Task: estimate the r2SCAN meta-GGA result for a silicon vacancy (V_Si) in the vicinity of the Si(001)-Si₄O₅N₂ interface (in Si, 3.4 Å from interface 1, site coordinated by 4 Si, EF at the Si VBM, chemical potential referenced to Si) (remark: one site in one model; the defect moves or rebonds away from this site; not checked against measurements).
Answer: E_form(q = -3) 6.62 eV

Task: estimate the optB88-vdW//rev-vdW-DF2 result for the SiH₃ adsorbate on the CoSi(100) slab with mixed Co–Si termination and a pre-existing adlayer of 6.8 CH₃ units per nm² (surface cell area 1.17 nm²) (remark: the same calculation in rev-vdW-DF2 missed its lab check on clean surfaces).
Answer: formation energy referenced to gas-phase SiH₄ and H₂ -0.50 eV and adsorption energy difference from the bare surface (positive if weaker) 0.53 eV

Q: What does r2SCAN meta-GGA give for Si on C's site near the interface of nitrided SiO2 on the polar faces of 4H-SiC (3.1 Å into the 4H-SiC from interface 2, the C face, (000-1), of 4H-SiC against nitrided SiO2, at a site bonded to 4 Si, Fermi level at the VBM of 4H-SiC, against Si and graphite) (remark: one site in one model; not converged with the cell's size; a broken-symmetry spin state; not checked against measurements)?
A: The E_form(q = +2) is 3.20 eV.

Q: What does HISS give for near-interface V_O, SiO₂ on the polar faces of Al₀.₂₅Ga₀.₇₅N (SiO₂/Al₀.₂₅Ga₀.₇₅N interface #2 (N-polar, (0001̄)), 1.4 Å on the amorphous SiO₂ side, bonded to 2 Si, EF at the valence-band top of Al₀.₂₅Ga₀.₇₅N, O₂ molecules as reference) (remark: one site in one model; not checked against measurements)?
A: The E_form(q = +1) is 3.50 eV and the E_form(q = 0) is 5.23 eV.